Ag7Cu3 (space group No. 123), (101) face, slab thickness = 8.5 Å by DFT-PBEsol → WF 4.39 eV
NaCl-type CdSe, arsenic-for-selenium substitution (As_Se), on 1 of 27 sublattice sites by DFT (LDA) (remark: doubtful: it includes the strain energy of another functional's geometry) → substitution energy 1.44 eV
Y2Mo2O7 (space group No. 227), strontium-for-yttrium substitution (Sr_Y), on 1 of 8 sublattice sites by DFT-HSE06 → substitution energy 1.37 eV
MgPtAl5 (space group No. 123), gallium-for-aluminum substitution (Ga_Al) (11-fold site), on 1 of 20 sublattice sites by DFT-HSE06 (remark: doubtful: it includes the strain energy of another functional's geometry) → substitution energy 0.16 eV
BaLa2Co (space group No. 164), (11-20) face, slab thickness = 6.1 Å by DFT-PBEsol (remark: doubtful: this method may have relaxed the cell to another structure than the given one) → near-Fermi-level density of states (DOS, window half-width ≈ 0.2 eV) 1.344 states/eV per atom
V, (111) film, about 8 Å thick, with Ta for the outermost V by DFT (LDA) → WF 3.66 eV
RbSr2TaO5 (space group No. 71), (100) face, slab thickness = 8.0 Å by optB86b-vdW → ionisation energy 3.73 eV
Na3TeH (space group No. 221), arsenic-for-tellurium substitution (As_Te), on 1 of 8 sublattice sites by DFT (LDA) → net μ_spin per cell 1 μ_B, maximum atom-resolved spin moment 0.759 μ_B